{"compound": "RaAl(BO3)F2", "space_group": "P-62c", "method": "Boltzmann equation in r²SCAN", "proportion of the phonon thermal conductivity due to interband tunnelling at 300 K in r2SCAN [%]": 5.72, "ratio of κ_L in the most conductive direction to that in the least conductive at 300 K (Boltzmann transport, r²SCAN)": 1.32, "lattice thermal conductivity along the least conductive direction at 300 K (BTE, r2SCAN) [W/(m·K)]": 2.67, "mean fractional phonon linewidth ⟨Γ/ω⟩ at T = 300 K from r²SCAN [%]": 2.6, "BTE-calculated mean phonon thermal conductivity κ_ph at 300 K using the r²SCAN functional [W/(m·K)]": 3.23}